Simulation summary

r²SCAN+rVV10 gives CV<sub>2</sub> [Pbcn, orthorhombic] a reflectance at 589 nm of 57.41 %, a refractive index at 589 nm of 3.675, an extinction coefficient at 589 nm of 3.558, a refractive index at 193 nm of 2.055 and an extinction coefficient at 193 nm of 2.816.
DD-PBE0 gives Ca2HgO3 [P-3m1] a calculated band gap of 2.74 eV.
MACE-MPA-0 (machine-learned potential) gives ErZrCo<sub>2</sub> [Fm-3m, cubic] (ε<sub>biax</sub> = +3% in the (110) plane) a volume of 17.7 Å³/atom.
mBEEF predicts that C2H6Br5SeTa [Cmc21] (+1.6% biaxial strain in the (100) plane, other dimensions held) (remark: doubtful) has a mean electron mass of 4.55 m_e.
DFT (PBEsol) gives TlAgMnSnCl<sub>6</sub> [R3, rhombohedral] an energy of formation of -0.88 eV/atom.
PET-OMAD-S (machine-learned potential) predicts that Ti<sub>3</sub>Ru<sub>4</sub>Ge<sub>4</sub> [Immm, orthorhombic] has a volume of 15.2 Å³/atom.
PET-OMat-S (machine-learned potential) predicts that PdPt4 [C2/m] (at 4 GPa) has a volume of 15.3 Å³/atom.
r2SCAN meta-GGA gives Ga2AlNAs2 [P3m1] an energy of formation of -0.30 eV/atom.
r2SCAN meta-GGA gives ScBiTe [P4/nmm] an energy of formation of -0.85 eV/atom.
WC predicts that rock-salt scandium monoselenide [Fm-3m, cubic] (ε<sub>biax</sub> = -3% in the (111) plane) has a calculated band gap of 0.00 eV.
HSE06 hybrid DFT gives ZnCd<sub>3</sub>S<sub>4</sub> [I-42m, tetragonal] a volume of 24.0 Å³/atom.
WC gives Co<sub>4</sub>Ga<sub>3</sub>Ge [P4/mmm, tetragonal] (remark: doubtful: it includes the strain energy of another functional's geometry) an energy of formation of -0.26 eV/atom.
PET-OMAD-S (machine-learned potential) gives Ti<sub>2</sub>CoPd<sub>2</sub>Si<sub>4</sub> [P-3m1, trigonal] (-0.8% strain applied along the [11-20] axis) a volume of 15.3 Å³/atom.
r²SCAN+D3(BJ) gives WTiSSe<sub>3</sub> [C2/m, monoclinic] (at 0.5 gigapascals) a density of states within about 0.4 eV of the Fermi level of 0.499 states/eV per atom.
DFT (PBEsol) predicts that Ti<sub>3</sub>SbTe<sub>6</sub> [R-3, rhombohedral] has a density of states within about 0.2 eV of the Fermi level of 0.718 states/eV per atom.
r2SCAN meta-GGA predicts that Ru2Co4Cu [R3m] has a density of states within about 0.2 eV of the Fermi level of 0.875 states/eV per atom, a spin polarisation near the Fermi level of -27.24 % and a largest spin moment on one atom of 1.944 μB.